First-principles data

| crystal | symmetry | system | method | result |
|---|---|---|---|---|
| FeCoPt | P-6m2 | (11-20) surface, 8.2 Å film | AM05 | density of states within about 0.2 eV of the Fermi level 0.803 states/eV per atom; spin polarisation near the Fermi level -61.69 %; largest spin moment on one atom 3.023 μB |
| monoclinic CaO₆V₂ | C2/m | Re_V defect, 25% Re substitution | r2SCAN meta-GGA | computed widest gap near the Fermi level 1.985 eV; computed gap between filled and empty levels 0.000 eV |